Calculated properties

At the PBEsol on HSE06 geometries level, a Cl substitutional on C next to a Mg substitutional on Si in 4H-silicon carbide (4H polytype, charge 0, spin 1/2, on the hexagonal site of C and the quasi-cubic site of Si, about C1 symmetry, nucleus: Si with 4 C at 1.88 to 1.89 Å and 1 Si at 2.61 Å, 2.61 Å from the atom with the most spin) (remark: the isotropic part lacks core polarization) shows an isotropic part of the ²⁹Si hyperfine tensor of -32.7 MHz and an axial spin-dipolar term b of the ²⁹Si A-tensor (A∥ = a_iso + 2b) of -1.44 MHz.
At the PBEsol level, an ordered alloy with Zr on 1 of 16 W sites in tungsten (Im-3m) (charge-neutral W15Zr cell with Pm-3m symmetry, uniaxial tensile loading along [100], all other stress components relaxed to zero) shows a tensile Cauchy stress σ at a strain of 15% of 28.9 GPa, a tensile Cauchy stress σ at a strain of 17.5% of 28.7 GPa and a tensile Cauchy stress σ at a strain of 20% of 26.2 GPa.
According to LAK on r2SCAN geometries, an O atom (bonded to 4 In; 3.73 Å from the defect) at interstitial H (charge -1; as H on metal; nearest metals In at 1.9 Å, Zn at 2.0 Å, In at 2.2 Å, In at 3.0 Å and In at 3.4 Å) in amorphous InZnO_x (In/Zn = 1/1) (remark: such values missed their lab check; a learned potential made the glass; usually not the lowest form at this charge; includes a lasting rearrangement of the glass) has a NQCC C_Q for ¹⁷O of 2.61 MHz.
According to ωB97M-V//ωB97X-D3(BJ), the gas-phase dissociative ionization e⁻ + SnMe(NMe2) → SnMe + NMe2⁺ (rearranged) + 2 e⁻ (remark: not checked against measurements) has a thermochemical onset at 0 K of 8.43 eV.
At the DD-PBE0 on HSE06 geometries level, an Al substitutional on Hf next to a F substitutional on O in ordered Hf0.5Zr0.5O2 (Pc) (polar orthorhombic phase, Hf and Zr in alternate (001) planes, charge +1, spin 1/2, on the O site with 2 Hf and 1 Zr at a mean 2.11 Å, about C1 symmetry, nucleus: O with 1 Al at 1.88 Å and 2 Zr at 2.05 to 2.22 Å, 2.65 Å from the atom with the most spin) (remark: a lower, rearranged state exists) shows a ¹⁷O Fermi contact term of -7.25 MHz, an anisotropic ¹⁷O hyperfine coupling constant b (A∥ = a + 2b) of -6.90 MHz and a Voronoi atomic spin population ρ of 0.039 electrons.
At the ωB97M-V//r2SCAN+rVV10 level, the reaction O-H* + HfCp2Cl2 → O-Hf(C5H5)2Cl* + HCl (first ligand exchange) on α-cristobalite SiO2(101) with 4.9 single silanols per nm² (1.63 nm² cell) (remark: r2SCAN+rVV10 missed its lab check on barriers) shows a forward activation energy, maximum minimum-to-transition-state rise of 0.52 eV and an Ea,rev (largest minimum-to-saddle rise) of 0.38 eV.
According to HSE06, W substitution at Mo paired with a neighbouring H adatom, free-standing 2D 2H-MoTe2 (remark: the same atoms are lower as another defect; such sites, shapes and spins missed their lab check) has a total magnetic moment (spin only) in charge state -1 of 0.0 μ_B, a distance from W to the nearest Te atom, charge state q = -1 of 2.71 Å, a QB(W) at q = -1 of 0.72 e, a distance from H to the nearest Te atom, charge state q = -1 of 1.86 Å, a vertical distance of H above the outermost atomic plane, charge -1 of 1.18 Å and a QB(H) at q = -1 of -0.32 e.
At the rev-vdW-DF2 level, SiH3CH3 adsorbed on Si-terminated CoSi2(111) precovered with 3.4 acac per nm² (1.49 nm² cell, acac: acetylacetonate) (remark: the surface itself rearranges; the layer has a lower arrangement that the search missed) shows an internal C-H bond length of the adsorbate of 1.10 Å, an internal C-Si bond length of the adsorbate of 1.88 Å and a longest Si-H bond length in the adsorbate of 1.50 Å.
According to RPBE, a single rhenium atom on the (111) face of nickel (remark: functionals disagree on its spin) has a nearest-neighbor Ni distance at the lowest-energy site of 2.32 Å, a zad − z_top(clean) at the lowest-energy site of 1.76 Å, a q_Bader at the most stable adsorption site of 0.09 e, an adatom spin moment magnitude (Hirshfeld) at the preferred adsorption site of 2.35 μ_B and an energy of the hcp hollow relative to the fcc hollow of -0.050 eV.
At the harmonic transition-state theory on RPBE//rev-vdW-DF2 level, the reaction AlH3(N(CH3)3)* → AlH3* + N(CH3)3* on Al/Sc-terminated Al3Sc(111) precovered with 5.2 I per nm² (A = 1.16 nm²) (remark: no saddle was found on the path; may be too fast, as any rise to the separated fragments isn't counted) shows a log₁₀ of the reaction probability per gas-surface collision at 300 °C, without blocking by the layer of -10.2.
According to r2SCAN on r2SCAN+rVV10 geometries, Se-site-doped 2H-MoSe2 (P63/mmc) with an atomic ratio I/(Se + I) of 2.08% (6.7×10²⁰ cm⁻³) (bulk layered host at its undoped r2SCAN+rVV10 lattice constants, regularly spaced neutral dopants, without spin-orbit effects) (remark: not checked against measurements) has an undoped-host energy of the conduction valley 0.25 of the way from K toward H, measured from the CBM of 0.179 eV, a doping-induced change in the energy of the conduction valley at 0.25 of the way along K→H relative to the CBM of 0.089 eV, an energy separation of the K valence valley below the VBM in the pristine host of 0.323 eV and a doped-minus-undoped depth of the valence valley at K below the valence band edge of -0.013 eV.
According to LC-ωPBE-D3(BJ)/SMD//B3LYP-D4, the combined attack of H3PO4(aq) and H3O⁺(aq) that cleaves the Si–N bond in silicon nitride modeled as the cluster Si(NH2)(OH)2-NH2 (microsolvated by 3 additional H2O, c(preassociated etchant) = 1 mol/L, associative path) (remark: this method missed its lab check; the change with temperature is unreliable; ωB97M-V's Si-N barriers are far below those from measured etch rates) has a common logarithm of the transition-state theory (TST) rate per bond per second with 1 molar pre-associated etchant at 80 °C of 7.6 and a common logarithm of the transition-state theory (TST) rate per bond per second with 1 molar pre-associated etchant at 160 °C of 8.9.